Simulation summary

## AlAs, carriers: holes, per-atom: 0.1
r2SCAN results
r2SCAN-calculated critical temperature for superconductivity at a hole doping level of 0.1 per atom: 0.7 K
r2SCAN-based critical temperature for superconductivity in anisotropic theory under p-type doping of 0.1 holes per atom: 0.7 K
e-ph coupling parameter for 0.1 doped holes per atom using the r²SCAN functional: 0.41
logarithmic average phonon frequency ω$_{log}$ at 0.1 holes per atom in r2SCAN: 17.6 meV

## BeTe in F-43m, carriers: holes, per-atom: 0.1
r2SCAN results
r2SCAN-calculated critical temperature for superconductivity at a hole doping level of 0.1 per atom: 1.0 K
r2SCAN-based critical temperature for superconductivity in anisotropic theory under p-type doping of 0.1 holes per atom: 0.9 K
e-ph coupling parameter for 0.1 doped holes per atom using the r²SCAN functional: 0.41
logarithmic average phonon frequency ω$_{log}$ at 0.1 holes per atom in r2SCAN: 23.2 meV

## WMo3As8Te8 in P3m1, carriers: holes, per-atom: 0.1
r2SCAN results
r2SCAN-calculated critical temperature for superconductivity at a hole doping level of 0.1 per atom: 8.5 K
r2SCAN-based critical temperature for superconductivity in anisotropic theory under p-type doping of 0.1 holes per atom: 11.8 K
e-ph coupling parameter for 0.1 doped holes per atom using the r²SCAN functional: 1.61
logarithmic average phonon frequency ω$_{log}$ at 0.1 holes per atom in r2SCAN: 5.4 meV

## rhombohedral Li$_{3}$Cu$_{3}$Ta$_{2}$Te$_{8}$ in R3m, carriers: holes, per-atom: 0.1
r2SCAN results
r2SCAN-calculated critical temperature for superconductivity at a hole doping level of 0.1 per atom: 2.8 K
r2SCAN-based critical temperature for superconductivity in anisotropic theory under p-type doping of 0.1 holes per atom: 2.8 K
e-ph coupling parameter for 0.1 doped holes per atom using the r²SCAN functional: 1.37
logarithmic average phonon frequency ω$_{log}$ at 0.1 holes per atom in r2SCAN: 2.3 meV

## trigonal Mg$_{4}$SnGeS$_{6}$ in P$\bar{3}$m1, carriers: holes, per-atom: 0.1
r2SCAN results
r2SCAN-calculated critical temperature for superconductivity at a hole doping level of 0.1 per atom: 12.3 K
r2SCAN-based critical temperature for superconductivity in anisotropic theory under p-type doping of 0.1 holes per atom: 12.9 K
e-ph coupling parameter for 0.1 doped holes per atom using the r²SCAN functional: 1.04
logarithmic average phonon frequency ω$_{log}$ at 0.1 holes per atom in r2SCAN: 14.1 meV

## Ag3TaSe4 in P-43m, carriers: holes, per-atom: 0.1
r2SCAN results
r2SCAN-calculated critical temperature for superconductivity at a hole doping level of 0.1 per atom: 0.1 K
r2SCAN-based critical temperature for superconductivity in anisotropic theory under p-type doping of 0.1 holes per atom: 0.1 K
e-ph coupling parameter for 0.1 doped holes per atom using the r²SCAN functional: 0.35
logarithmic average phonon frequency ω$_{log}$ at 0.1 holes per atom in r2SCAN: 5.9 meV

## tetragonal Li$_{2}$Cu$_{4}$TiWTe$_{8}$ in I$\bar{4}$m2, carriers: holes, per-atom: 0.1
r2SCAN results
r2SCAN-calculated critical temperature for superconductivity at a hole doping level of 0.1 per atom: 3.1 K
r2SCAN-based critical temperature for superconductivity in anisotropic theory under p-type doping of 0.1 holes per atom: 3.0 K
e-ph coupling parameter for 0.1 doped holes per atom using the r²SCAN functional: 0.82
logarithmic average phonon frequency ω$_{log}$ at 0.1 holes per atom in r2SCAN: 5.9 meV

## tetragonal MgSb$_{2}$ in I4$_{1}$22, carriers: holes, per-atom: 0.1
r2SCAN results
r2SCAN-calculated critical temperature for superconductivity at a hole doping level of 0.1 per atom: 8.6 K
r2SCAN-based critical temperature for superconductivity in anisotropic theory under p-type doping of 0.1 holes per atom: 8.8 K
e-ph coupling parameter for 0.1 doped holes per atom using the r²SCAN functional: 1.25
logarithmic average phonon frequency ω$_{log}$ at 0.1 holes per atom in r2SCAN: 7.4 meV

## orthorhombic Si$_{3}$Se in Cmcm, carriers: holes, per-atom: 0.1
r2SCAN results
r2SCAN-calculated critical temperature for superconductivity at a hole doping level of 0.1 per atom: 2.3 K
r2SCAN-based critical temperature for superconductivity in anisotropic theory under p-type doping of 0.1 holes per atom: 7.3 K
e-ph coupling parameter for 0.1 doped holes per atom using the r²SCAN functional: 0.52
logarithmic average phonon frequency ω$_{log}$ at 0.1 holes per atom in r2SCAN: 18.3 meV

## Sr4HgCdSn2 in R-3m, carriers: holes, per-atom: 0.1
r2SCAN results
r2SCAN-calculated critical temperature for superconductivity at a hole doping level of 0.1 per atom: 0.0 K
r2SCAN-based critical temperature for superconductivity in anisotropic theory under p-type doping of 0.1 holes per atom: 0.0 K
e-ph coupling parameter for 0.1 doped holes per atom using the r²SCAN functional: 0.32
logarithmic average phonon frequency ω$_{log}$ at 0.1 holes per atom in r2SCAN: 6.7 meV

## ScHTe in P-6m2, carriers: holes, per-atom: 0.1
r2SCAN results
r2SCAN-calculated critical temperature for superconductivity at a hole doping level of 0.1 per atom: 14.2 K
r2SCAN-based critical temperature for superconductivity in anisotropic theory under p-type doping of 0.1 holes per atom: 14.6 K
e-ph coupling parameter for 0.1 doped holes per atom using the r²SCAN functional: 0.88
logarithmic average phonon frequency ω$_{log}$ at 0.1 holes per atom in r2SCAN: 23.6 meV

## zincblende MgTe, carriers: holes, per-atom: 0.1
r2SCAN results
r2SCAN-calculated critical temperature for superconductivity at a hole doping level of 0.1 per atom: 1.4 K
r2SCAN-based critical temperature for superconductivity in anisotropic theory under p-type doping of 0.1 holes per atom: 1.4 K
e-ph coupling parameter for 0.1 doped holes per atom using the r²SCAN functional: 0.86
logarithmic average phonon frequency ω$_{log}$ at 0.1 holes per atom in r2SCAN: 2.7 meV

## LiSm3SiSe4S3 in P63, carriers: holes, per-atom: 0.1
r2SCAN results
r2SCAN-calculated critical temperature for superconductivity at a hole doping level of 0.1 per atom: 1.2 K
r2SCAN-based critical temperature for superconductivity in anisotropic theory under p-type doping of 0.1 holes per atom: 1.3 K
e-ph coupling parameter for 0.1 doped holes per atom using the r²SCAN functional: 0.46
logarithmic average phonon frequency ω$_{log}$ at 0.1 holes per atom in r2SCAN: 14.1 meV

## ZnAlPSe in R3m, carriers: holes, per-atom: 0.1
r2SCAN results
r2SCAN-calculated critical temperature for superconductivity at a hole doping level of 0.1 per atom: 0.1 K
r2SCAN-based critical temperature for superconductivity in anisotropic theory under p-type doping of 0.1 holes per atom: 0.1 K
e-ph coupling parameter for 0.1 doped holes per atom using the r²SCAN functional: 0.31
logarithmic average phonon frequency ω$_{log}$ at 0.1 holes per atom in r2SCAN: 17.6 meV

## rhombohedral Na$_{2}$InIrS$_{4}$ in R$\bar{3}$m, carriers: holes, per-atom: 0.1
r2SCAN results
r2SCAN-calculated critical temperature for superconductivity at a hole doping level of 0.1 per atom: 19.8 K
r2SCAN-based critical temperature for superconductivity in anisotropic theory under p-type doping of 0.1 holes per atom: 28.3 K
e-ph coupling parameter for 0.1 doped holes per atom using the r²SCAN functional: 1.20
logarithmic average phonon frequency ω$_{log}$ at 0.1 holes per atom in r2SCAN: 18.0 meV

## orthorhombic CaZrS$_{3}$ in Pnma, carriers: holes, per-atom: 0.1
r2SCAN results
r2SCAN-calculated critical temperature for superconductivity at a hole doping level of 0.1 per atom: 0.4 K
r2SCAN-based critical temperature for superconductivity in anisotropic theory under p-type doping of 0.1 holes per atom: 0.4 K
e-ph coupling parameter for 0.1 doped holes per atom using the r²SCAN functional: 0.37
logarithmic average phonon frequency ω$_{log}$ at 0.1 holes per atom in r2SCAN: 16.1 meV